Crystal, System, Theory, Remark, Energy of reaction with all species adsorbed separately [eV]
the reaction SiH2Cl2* → SiHCl2* + H* on Si-terminated IrSi(011) (axes b < a < c) precovered with 4.4 PF3 per nm², 1.57 nm² cell, RPBE//rev-vdW-DF2, not checked against measurements, 0.95